Task: estimate the MACE-MPA-0+D3(BJ) (machine-learned potential) result for orthorhombic Ag₂CdSiS₄ in Pmn2₁ (+2.4% (010) biaxial strain).
Answer: volume 22 Å³ per atom

Task: estimate the MACE-MPA-0 (machine-learned potential) result for tetragonal BSi₂As in I4̄2d (-1.5% (001) biaxial strain).
Answer: volume 16 Å³ per atom